When a shorted capacitor of polar (Pca21) Hf0.5Zr0.5O2 (111) between Rh(111) electrodes (6 cation planes thick, ordered alloy, fcc Rh strained to fit the film, abrupt single-domain model, polarization counted from cubic fluorite, with 1/2 F added for each outermost cation at its top interface, at the bottom electrode) is calculated with RPBE on r2SCAN+rVV10 geometries (remark: the same calculation in r2SCAN+rVV10 missed its lab check; rough, as the potential in the film isn't linear; includes any change in the interface's bonding), the change in the electron barrier on polarization switching (pointing away from the electrode minus toward it) is 0.04 eV.
We ran r2SCAN+rVV10 on a ferroelectric o-phase (Pca21) Hf0.5Zr0.5O2 (001) layer between two grounded Ta-terminated TaN (111) contacts (8 cation planes thick, ordered alloy, rock-salt TaN strained to fit the film, abrupt single-domain model, polarization counted from cubic fluorite, with 1/2 O removed for each outermost cation at its top interface, at the top electrode) (remark: this method missed its lab check; an electrode reconstructed; includes any change in the interface's bonding) and found that its change in the electron barrier on polarization switching (pointing away from the electrode minus toward it) is 0.71 eV and its effective screening length is 0.058 Å.
When (001)-oriented polar orthorhombic Hf0.5Zr0.5O2 (space group Pca2_1) between short-circuited (110)-oriented molybdenum electrodes (8 cation planes thick, ordered alloy, bcc Mo strained to fit the film, abrupt single-domain model, polarization counted from cubic fluorite, with Sr in place of all the outermost cations and 1 O removed for each outermost cation at its top interface, at the bottom electrode) is calculated with RPBE on r2SCAN+rVV10 geometries (remark: the same calculation in r2SCAN+rVV10 missed its lab check; includes any change in the interface's bonding), the change in the electron barrier on polarization switching (pointing away from the electrode minus toward it) is 0.39 eV.
We ran r2SCAN+rVV10 on (001)-oriented polar orthorhombic Hf0.5Zr0.5O2 (space group Pca2_1) between short-circuited (110)-oriented tungsten electrodes (8 cation planes thick, ordered alloy, bcc W strained to fit the film, single domain, polarization counted from cubic fluorite, with Ge in place of all the outermost cations at its top interface, at the bottom electrode) (remark: this method missed its lab check; an interface reacted; includes any change in the interface's bonding) and found that its change in the electron barrier on polarization switching (pointing away from the electrode minus toward it) is -0.58 eV and its effective screening length is -0.053 Å.
When a ferroelectric o-phase (Pca21) HfO2 (001) layer between two grounded N-terminated ZrN (111) contacts (8 cation layers thick, ZrN (NaCl structure) strained to the film's in-plane lattice, single-domain state, abrupt interfaces, polarization zero at cubic fluorite) is calculated with TASK on r2SCAN+rVV10 geometries (remark: the same calculation in r2SCAN+rVV10 missed its lab check; the electrode is strained by up to 6.9%; an electrode reconstructed; includes any change in the interface's bonding), the change in the electron barrier on polarization switching (pointing away from the electrode minus toward it) is -1.64 eV.
We ran r2SCAN+rVV10 on a short-circuited metal-insulator-metal stack (metal: Cu(111), insulator: wurtzite Al0.86B0.14N(0001)) (film: 8 cation layers, single domain, alloy ordering: zigzag minority-cation chains, electrodes: FCC Cu strained to film, interfaces: abrupt) (remark: this method missed its lab check; the electrode is strained by up to 6.1%; includes any change in the interface's bonding) and found that its change in the electron barrier on polarization switching (pointing away from the electrode minus toward it) is 0.61 eV and its effective screening length is 0.020 Å.
When a short-circuited metal-insulator-metal stack (metal: Mo(110), insulator: wurtzite Al0.67Sc0.33N(0001)) (8 cation planes thick, ordered alloy with zigzag chains of the rarer cation, bcc Mo strained to fit the film, single domain, with In in place of all the outermost cations at its top interface, at the top electrode) is calculated with r2SCAN+rVV10 (remark: this method missed its lab check; an interface reacted; includes any change in the interface's bonding), the change in the electron barrier on polarization switching (pointing away from the electrode minus toward it) is 0.37 eV and the effective screening length is 0.016 Å.
When a shorted capacitor of polar (Pca21) ZrO2 (001) between Ta(110) electrodes (8 cation planes thick, bcc Ta strained to fit the film, abrupt single-domain model, polarization counted from cubic fluorite) is calculated with PBEsol with a finer k-mesh on r2SCAN+rVV10 geometries (remark: the same calculation in r2SCAN+rVV10 missed its lab check; includes any change in the interface's bonding), the change in the electron barrier on polarization switching (pointing away from the electrode minus toward it) is -0.42 eV.